DFT results

We ran r2SCAN on an O atom (bonded to 3 In; 3.78 Å from the defect) at an O vacancy holding two H (charge +2; as one H on metal and a hydroxyl; the missing O was bonded to 2 In, 1 Ga and 1 Zn; nearest metals Zn at 1.8 Å, Ga at 1.9 Å, In at 2.8 Å, In at 2.8 Å and In at 3.2 Å) in amorphous In-Ga-Zn-O (In:Ga:Zn = 3:2:1) (remark: such values missed their lab check; a learned potential made the glass) and found that its ¹⁷O C_Q is 5.01 MHz and its quadrupole asymmetry parameter η is 0.44.